compound & case & method & remark & result \\
\hline
reaction Ru(tmm)(CO)3* → Ru(tmm)(CO)2* + CO* on Ru(10-15) precovered with 8.9 O per nm² & 1.69 nm² cell, tmm: trimethylenemethane & optB88-vdW//rev-vdW-DF2 & the same calculation in rev-vdW-DF2 missed its lab check on clean surfaces' barriers; the layer rearranges into a higher form than its reference, and a lower one may exist; an adsorbed state may be short-lived; the layer has a lower arrangement that the search missed; the barrier may be far too high, as the path may not begin at the reactant's lowest pose; the search may have missed a lower arrangement of the layer & activation energy from the adsorbed reactant 0.43 eV \\
CHCHO* dissociation into HCO* and CH* on Ir(100) & - & rev-vdW-DF2 & this method missed its lab check & activation energy from the adsorbed reactant 1.00 eV \\
reaction HCOOH* → HCO* + OH* on Mo(110) precovered with 1.1 PhMe per nm² & supercell area of 1.75 nm² & RPBE//rev-vdW-DF2 & - & activation energy from the adsorbed reactant 0.35 eV; reverse activation barrier from the separately adsorbed products 1.72 eV \\